compound; system; theory; remark; result
gaseous Ir(C5Me5)(CO); name: carbonyl(pentamethylcyclopentadienyl)iridium; r2SCAN-D4//ωB97X-D3(BJ); not checked against measurements; anion vertical detachment energy 1.44 eV
gaseous In(allyl); name: (allyl)indium; r2SCAN-D4//ωB97X-D3(BJ); not checked against measurements; anion vertical detachment energy 0.45 eV
gaseous ZnMe2(SMe2); name: (dimethyl sulfide)dimethylzinc; B2GP-PLYP-D3(BJ)//ωB97X-D3(BJ); "not checked against measurements; the ion is at best metastable"; anion vertical detachment energy (the anion is in loosely held pieces) 3.49 eV
gaseous C2HF; name: fluoroacetylene; r2SCAN-D4//ωB97X-D3(BJ); "not checked against measurements; the ion is at best metastable"; anion vertical detachment energy 1.47 eV
gaseous SnMe3F; name: fluorotrimethyltin; ωB97M-V//ωB97X-D3(BJ); "not checked against measurements; the ion is at best metastable"; anion vertical detachment energy 1.52 eV
gaseous SnMe2I2; name: diiododimethyltin; ωB97M-V//ωB97X-D3(BJ); "not checked against measurements; probably a little low, as the bonds to iodine come out too short"; anion vertical detachment energy 2.72 eV
gaseous IrCp(CO)(SMe2); name: carbonyl(cyclopentadienyl)(dimethyl sulfide)iridium; PBE0-D3(BJ)//ωB97X-D3(BJ); "not checked against measurements; the ion is at best metastable"; anion vertical detachment energy (the anion is in loosely held pieces) 1.99 eV
gaseous P(NH2); name: amidophosphorus; r2SCAN-D4//ωB97X-D3(BJ); not checked against measurements; anion vertical detachment energy 0.54 eV
gaseous GaMe2I; name: iododimethylgallium; ωB97M-V//ωB97X-D3(BJ); "not checked against measurements; probably a little low, as the bonds to iodine come out too short"; anion vertical detachment energy 1.64 eV
gaseous Hacnac; name: 4-methylamino-3-penten-2-one; PBE0-D3(BJ)//ωB97X-D3(BJ); "not checked against measurements; more diffuse functions might bind the anion more; the ion is at best metastable"; anion vertical detachment energy 0.16 eV
gaseous Ni(CO)2(NMe3); name: dicarbonyl(trimethylamine)nickel; ωB97M-V//ωB97X-D3(BJ); "not checked against measurements; the double hybrid and the other functionals disagree; more diffuse functions might bind the anion more; the ion is at best metastable"; anion vertical detachment energy 0.02 eV
gaseous CF3CH=CHF; name: (E)-1,3,3,3-tetrafluoropropene; PBE0-D3(BJ)//ωB97X-D3(BJ); "not checked against measurements; the ion is at best metastable"; anion vertical detachment energy 1.07 eV